DFT results

formula, space group, case, functional, remark, work function φ [eV], lab value
ordered Ba₀.₅Sr₀.₅, -, "slab cut parallel to the (010) plane, thickness ≈ 13 Å, indexed as {110} in the underlying cubic cell, La substituted for the outermost Ba", DFT (PBEsol), -, 2.74, -
rhombohedral Bi₂SnZn(112̄0) surface, #160, t_film = 9.2 Å, DFT (r2SCAN), -, 4.23, -
rhombohedral CNb₂S₂, #166, "free-standing 2D crystal, 3L", optB88-vdW, doubtful, 5.87, -
B20 NiSi(001) surface, #198, t_film = 4.5 Å, DFT (LDA), -, 4.88, NiSi (Pnma): work function = 4.82 eV
tetragonal BCo₂(101) surface, #140, t_film = 6.5 Å, DFT (LDA), -, 4.74, -
α-NbPd₃(100) surface, -, t_film = 5.8 Å, DFT (PBEsol), -, 4.67, -
BTa, -, "slab cut parallel to the (110) plane, thickness ≈ 11 Å, Zr substituted for the outermost Ta", DFT (PBEsol), -, 3.59, -
ZrN, P63/mmc, "(10-10) surface, 5.5 Å film", DFT (r2SCAN), -, 3.63, ZrN (Fm-3m): work function = 3.9 eV
CrP, -, "slab cut parallel to the (001) plane, thickness ≈ 9 Å, Sb substituted for the outermost P", DFT (PBE), -, 4.65, -
ordered Sc₀.₅In₀.₅N, -, "slab cut parallel to the (100) plane, ~10 Å slab cut parallel to the {110} planes of the cubic parent structure", vdW-DF-cx, -, 4.05, -
orthorhombic ordered NiGe₀.₅Si₀.₅(110) surface, #25, t_film = 6.8 Å, DFT (PBEsol), -, 4.80, -
monoclinic AuCoSb₄(110) surface, #10, t_film = 9.5 Å, DFT (PBE), -, 4.40, -
CsCl-type RuTi(110) surface, -, t_film = 8.7 Å, DFT (PBE), -, 4.56, -
MgCdZn2O4, Amm2, "(010) surface, 11.8 Å film", DFT (PBEsol), -, 5.49, -
IrPd, P4/mmm, "(110) surface, 9.7 Å film", DFT (PBEsol), -, 5.37, -
CsCl-type CoTi(110) surface, -, t_film = 12.7 Å, DFT (PBE), -, 4.12, -
GeSSe₅Sn₂, -, "Sb at the Sn position (SbSn) (next to 2 S and 4 Se) in a sheet, substituted fraction x = 1/6", DFT (r2SCAN), doubtful, 5.67, -
orthorhombic MoTi(010) surface, #65, t_film = 7.0 Å, DFT (PBE), -, 4.65, -
CoFe, -, "(110) film, about 10 Å thick, with Hf for the outermost Fe", DFT (PBEsol), -, 3.79, -
orthorhombic C₃NbTaW(010) surface, #44, t_film = 4.4 Å, RPBE, -, 3.51, -
orthorhombic ordered TaGa₀.₅Al₀.₅(110) surface, #47, t_film = 7.0 Å, DFT (PBEsol), -, 4.67, -
orthorhombic PdSn(010) surface, -, t_film = 7.9 Å, DFT (r2SCAN), -, 4.36, -
FeAl, Pm-3m, "(110) surface, 6.1 Å film", DFT (PBE), -, 4.69, -
hexagonal HfNi₂Sb(101̄0) surface, #194, t_film = 10.8 Å, DFT (PBEsol), -, 3.90, -